DFT results

Q: What does PBEsol give for Au1 Zr1 (#221)?
A: The volume is 19 Å³/atom.

Task: estimate the RPBE result for Bi1 Li2 Pb1 (#225) (compare: mixture).
Answer: band gap in RPBE 0.00 eV

Task: estimate the PBEsol result for Sc2RhIr (Fm-3m).
Answer: magnetic moment 0.0 μB/atom

Q: What does PET-OMAD, anharmonic (SCPH), static frequency at 300 K, on a structure that the potential relaxed and DFT didn't give for Rh1 Zr2 (#180) (temperature: 300)?
A: The static frequency of the lowest optical mode at Γ at 300 K by SCPH in a learned potential is 39 cm⁻¹.